Simulation summary

1. m-Hf0.5Zr0.5O2 (110) slab in vacuum (P21/c, 8 cation layers), alternating Hf/Zr planes, under +3% in-plane biaxial strain, no adsorbates: r2SCAN+rVV10 (remark: not checked against measurements) longitudinal in-plane stress along the cell's 5.43 Å side in an equally strained bulk crystal (tension taken as positive) 8.34 GPa, bulk in-plane stress normal to the 5.43 Å cell axis at the film's strain (negative if compressive) 11.37 GPa, magnitude of σxy in the identically strained bulk (x along the 5.43 Å cell edge, y in-plane) 0.28 GPa, tensile surface stress along the 5.43 Å in-plane lattice vector (compression negative) -1.16 N/m, τ⊥ (surface stress normal to the 5.43 Å cell edge, tension positive) 1.09 N/m, unsigned shear surface stress along the cell's 5.43 Å side 0.21 N/m